According to r²SCAN, the 99Ru Mössbauer spectrum of BaRu2O6 [Pbam] has an isomer shift against Ru metal (Ru) of 0.02 mm/s, a quadrupole coupling (Ru) of 0.19 mm/s, a field gradient Vzz (Ru) of 2.51 ×10²¹ V/m² and a field gradient's asymmetry (Ru) of 0.74. At the r²SCAN level, Ru-99 Mossbauer data on Ba<sub>2</sub>CeRuO<sub>6</sub> [#225] shows an isomer shift against Ru metal (Ru) of -0.20 mm/s, a quadrupole coupling (Ru) of -1.16 mm/s, a field gradient Vzz (Ru) of -15.0 ×10²¹ V/m² and a field gradient's asymmetry (Ru) of 0.00.